Simulation summary

| compound | space group | method | density of states within about 0.2 eV of the Fermi level [states/eV per atom] |
|---|---|---|---|
| Sc4ZrRh | C2/m | r2SCAN | 0.922 |